Simulation summary

Zr replacing Ca in orthorhombic Ca-Zn-In-Ga compound Ca2Zn3InGa4 in C222, #21 (1-in-6 replacement) was studied in DFT (r2SCAN), where its DOS within ~0.4 eV of E_F equals 0.252 states/eV per atom.